We ran r2SCAN+rVV10 on acetylacetone (enol) adsorbed on hydroxylated monoclinic ZrO2(-111), with 2.3 terminal OH, 2.3 bridging OH and 2.3 H2O per nm² (molecular adsorption, coverage 0.75 nm⁻²) (remark: not checked against measurements; at best metastable, as a reacted form is lower in r2SCAN+rVV10) and found that its adsorption energy E_ads (negative = exothermic) is -1.25 eV. We ran RPBE//rev-vdW-DF2 on MoF5 adsorbed on Mo(110) precovered with 14.3 Zn per nm² (1.12 nm² cell) (remark: the same calculation in rev-vdW-DF2 missed its lab check on clean surfaces) and found that its E_ads (negative if bound) is 0.02 eV. We ran ωB97M-V//r2SCAN+rVV10 on O2 on Ge(110) whose top Ge atoms each carry one H (molecular adsorption, coverage 0.74 nm⁻²) (remark: not checked against measurements; at best metastable, as a reacted form is lower in r2SCAN+rVV10) and found that its adsorption energy E_ads (negative = exothermic) is -0.09 eV. We ran r2SCAN+rVV10//rev-vdW-DF2 on Ni(Me-amd)2 adsorbed on Al/Ni-terminated NiAl(110) precovered with 1.8 CH3CH(CH2)CH3 per nm² (1.64 nm² cell, Me-amd: N,N'-dimethylacetamidinate) (remark: the same calculation in rev-vdW-DF2 missed its lab check on clean surfaces) and found that its E_ads (negative if bound) is -3.15 eV and its change in adsorption energy relative to the clean surface (positive = weaker binding) is 0.31 eV.